With r2SCAN+rVV10, we obtain for Si–Co–Si-terminated CoSi2(111) dosed from the pristine state to 12.8 adsorbed S per nm² (simulation cell with a 1.10 nm² cross-section parallel to the surface) (remark: a rebuilt layer, which a real surface needn't reach; from a provisional projection) a mean ICOHP in the starting surface of the silicon–cobalt back bonds that remain intact, surface Si subsequently bonded to 1 added S of -2.43 eV and a final-state average ICOHP of the unbroken back bonds to Co of surface Si atoms having 1 added S neighbors of -2.06 eV.